Computed values

At the r²SCAN+rVV10 level, K₂MnTe₂ [I-42d] shows a mass per unit volume of 3.73 g/cm³, an energy relative to competing phases of 55 meV per atom and an atomisation energy per atom of 3.08 eV/atom.
According to r²SCAN, LiPbOBr [P4/nmm] has a volume of 23.4 Å^3/atom.
At the PBE level, Na2TiS3 [C2/m] shows a mass per unit volume of 2.64 g/cm³ and an atomisation energy per atom of 4.06 eV/atom.
According to r²SCAN, CaNb3O6 [P-62m] has a formation energy of -2.83 eV/atom.
At the r²SCAN level, Pb₂CuMoO₆ [C2/c] shows a net magnetic moment μ of 0.00 Bohr magnetons per atom.
According to r²SCAN, Fe₂Co₄GaSi [I4₁/amd] has a maximum local magnetic moment of 3.01 μB, a magnetization of 1.44 T, an absolute DOS spin polarization at EF of 100 % and an E(lowest non-FM order) − E(FM) of 302 meV per magnetic atom.
According to r²SCAN, for the best-conducting or the mean polarisation, Sc₃CoC₄H [Immm] (wavelength: 633, thickness: 10) has an energy of the first plasmon for the polarisation of highest conductivity or averaged over polarisations of 12.72 eV.
According to PBE, PdAu₃Bi₂ [R-3m] has a net magnetic moment μ of 0.00 Bohr magnetons per atom.
At the r²SCAN+U level, Mn₂O₃ (manganese(III) oxide) [R-3] shows a formation energy of -1.99 eV/atom. In experiments on Mn2O3 (phase not stated), the formation enthalpy is -959.8 kJ/mol (298 K).
At the PBEsol+DMFT at 1200 K, paramagnetic level, YCr(BO₃)₂ [R-3] (double counting: following, kelvin: 1200) shows a max. long-lived local moment mz (DMFT, PM phase) of 3.0 μB and a largest equal-time local moment ⟨m_z²⟩^(1/2) from dynamical mean-field theory (DMFT) of 3.10 μB.
According to r²SCAN, Cs₃LaF₆ [P-31c] has a calculated Eg of 6.58 eV.
At the vdW-DF3-opt2 level, Sr₃CdCl₈ [R-3m] shows a calculated Eg of 2.82 eV.